Simulation summary

## BaPd₂Si₂ (C2/c)
r2SCAN meta-GGA results
real part ε1 of the complex permittivity for 633 nm light: 0.57
imaginary dielectric function ε2(633 nm): 15

## Sr₃Al₂TiO₉ (P3̄m1)
r2SCAN meta-GGA results
real part ε1 of the complex permittivity for 633 nm light: 1.7
imaginary dielectric function ε2(633 nm): 0.76

## PdCu3 (I4/mmm)
r2SCAN meta-GGA results
real part ε1 of the complex permittivity for 633 nm light: -10
imaginary dielectric function ε2(633 nm): 15

## ZrNiAuAl (P6₃mc)
r2SCAN meta-GGA results
real part ε1 of the complex permittivity for 633 nm light: 14
imaginary dielectric function ε2(633 nm): 14